Simulation summary

*CH3CH2C(C)O + *O → *CH3CHC(C)O + *OH on Ru(10-15) by rev-vdW-DF2 (remark: this method missed its lab check) → activation energy Ea (reference: reactants adsorbed separately) 1.35 eV
reaction Mo((CH3)3CN)2(N(CH3)2)2* + O* → Mo((CH3)3CN)2(CH3NCH2)(N(CH3)2)* + OH* on Mo(110) precovered with 9.1 O per nm², cell cross-section 1.75 nm^2 by optB88-vdW//rev-vdW-DF2 (remark: the same calculation in rev-vdW-DF2 missed its lab check on clean surfaces' barriers; the layer rearranges into a higher form than its reference, and a lower one may exist) → activation energy Ea (reference: reactants adsorbed separately) 1.43 eV